DFT results

r²SCAN0 predicts that CdHg₂Te₃ (Cmc2₁) has a formation energy referenced to the P63mc phases of CdTe and HgTe of -1.355 meV atom⁻¹.